Computed values

crystal & symmetry & theory & ρ [g/cm³] & energy above the convex hull of competing phases [meV/atom] & atomization energy per atom [eV per atom] & DOS at the Fermi level [per eV per atom] \\
\hline
HfIn$_2$SiTe & P4/nmm & r²SCAN+rVV10 & 8.13 & 75 & 4.31 & 0.28 \\
Ac$_2$BiO$_2$Sb & P$\bar{4}$m2 & r²SCAN+rVV10 & 8.48 & 31 & 5.54 & 0.18 \\